DFT results

GGA-PBEsol run on orthorhombic lanthanum vanadite, (100) surface, thickness t = 11.0 Å (remark: not the ground state) finished: work function = 3.18 eV
TASK run on Ir8Hf (I4/mmm), (100) surface, thickness t = 8.2 Å finished: work function = 4.26 eV
r²SCAN+SOC run on GaSr2SbP (P2_1/m), (100) surface, thickness t = 13.9 Å finished: work function = 2.87 eV
TM run on elemental silver (Ag), (311) surface, thickness t = 4.9 Å finished: work function = 4.22 eV; vs experiment: Ag (Fm-3m): work function 4.7 eV (photoelectric)